DFT results

We ran optB88-vdW on HfZrSe10 in Amm2 and found that its ΔE_mix vs. Cmcm ZrSe5 and Cmcm HfSe5 is 0.087 meV per atom.